amorphous Al2O3 with 7.2 OH/nm², reaction O-H* + Hf(NMe2)4 → O-Hf(NMe2)3* + HNMe2 (Hf(NMe2)4 = tetrakis(dimethylamido)hafnium) at a full inhibitor layer of aniline (bound by aniline + OH* → C6H6N* + H2O; 4.5 per nm²), less one molecule per cell,, 1.11 nm² periodic slab model
functional: r2SCAN+rVV10
remark: not checked against measurements; from a constrained structure, not a true saddle; one patch of a glass that a learned potential made; the slab has a lower form
transition-state energy (relative to the separated reactants): 3.48 eV
activation barrier (from the adsorbed state): 4.24 eV